Simulation summary

## pseudomorphic Si0.5Ge0.5 on Si(001), Si atom (bonded to 2 Si at 2.37 to 2.50 Å and 1 Ge at 2.41 Å; 1.9 Å from the defect's centre; 3.5 Å into the Si0.5Ge0.5 from the interface) at a Si vacancy (charge -1; spin moment 1 μB; 4.9 Å into the Si0.5Ge0.5 from the interface) in a stack
PBEsol ΔSCF on HSE06 geometries results
remark: atoms' shifts narrowly missed their lab check; one small model of the interface; the frozen core made Si's shifts 12% too large in test molecules
initial-state contribution to the Si 2p core-level shift relative to the same atom without the defect: 0.31 eV